First-principles data

Q: What does PBEsol give for D022 Pd3V in I4/mmm, tetragonal (+2% (001) biaxial strain, out-of-plane dimension fixed)?
A: The net spin moment is 0.12 μB/atom.

Task: estimate the PBEsol result for AgCo4Ti in F-43m, cubic (remark: doubtful).
Answer: density of states N(E) averaged over approximately E_F ± 0.2 eV 1.359 states/eV per atom, spin polarization ratio near the Fermi energy -66.67 %, modulus of rigidity (Hill average) 80.10 GPa, Young's modulus (Voigt–Reuss–Hill average) 210.1 GPa, elastic constant C11 276.9 GPa and elastic constant C12 139.9 GPa